cubic zinc monosulfide, gold-on-zinc substitution, μ_tot(q = +1) = 2 μB, μ_tot(q = 0) = 1 μB; DD-r²SCAN (remark: such values missed their lab check); FWHM at 0 K of the luminescence from electron capture by a centre of charge +1 0.18 eV
gaseous InMe3(OH2), name: aquatrimethylindium; binary-encounter-Bethe (BEB) theory on G0W0 levels//ωB97X-D3(BJ) (remark: not checked against measurements); electron energy at the ionization cross section maximum 74 eV
beta-gallium sesquioxide (space group C2/m), vacancy on the gallium sublattice neighboring an indium-on-gallium substitution, charge -2, spin 1/2, on the Ga site with 4 O at a mean 1.84 Å and the Ga site with 6 O at a mean 2.00 Å, about Cs symmetry, nucleus: Ga with 4 O at 1.83 to 1.87 Å, 3.23 Å from the atom with the most spin, mean of 2 alike; HSE06 (remark: the isotropic part lacks core polarization); isotropic hf interaction constant a of ⁶⁹Ga -3.16 MHz; axial hyperfine coupling constant b of ⁶⁹Ga (with A∥ = a + 2b) 0.42 MHz
wurtzite aluminium nitride, platinum interstitial, direction-averaged value for charge-neutral defects; r²SCAN + T-matrix and Boltzmann transport (remark: this method missed its lab check); concentration of defects at which the phonon thermal conductivity at room temperature falls by 10% 9.6e+17 cm^-3; concentration of defects at which the phonon thermal conductivity at room temperature falls by 50% 1.9e+19 cm^-3